- Ca4SiGeO8 (space group Cmmm): DFT-PBEsol energy of mixing from Ca2SiO4 and Ca2GeO4 in the I4/mmm structure 1.073 meV/atom